First-principles data

crystal & theory & result \\
\hline
rhombohedral As(0001) on cubic AlP(110) & r2SCAN+rVV10 & shortest distance across 2.37 Å; interface dipole -0.125 eV \\
Fm-3m Ag(110) on Fd-3m Lu2Sn2O7(110) & r2SCAN+rVV10 & shortest distance across 2.35 Å; interface dipole 0.00216 eV \\
Im-3m Na(100) on P63/mmc BaNiO3(11-20) & r2SCAN+rVV10 & shortest distance across 2.23 Å; interface dipole -1.65 eV \\
P-3m1 MgI2(0001) on Fd-3m Si(111) & r2SCAN+rVV10 & shortest distance across 3.50 Å \\
tetragonal Ta$_5$Si$_3$(110) on trigonal La$_2$O$_3$(0001) & r2SCAN+rVV10 & shortest distance across 1.96 Å; interface dipole 1.42 eV \\
Fm-3m Pb(100) on Pnma SrCO3(101) & r2SCAN+rVV10 & shortest distance across 2.96 Å; interface dipole 0.818 eV \\
hexagonal Zr(0001) on orthorhombic FeSe$_2$(010), fit 3 & r2SCAN+rVV10 & shortest distance across 2.52 Å; interface dipole -0.412 eV \\
tetragonal TaO$_2$(100) on hexagonal CaP(10-10) & r2SCAN+rVV10 & shortest distance across 2.15 Å; interface dipole 2.32 eV \\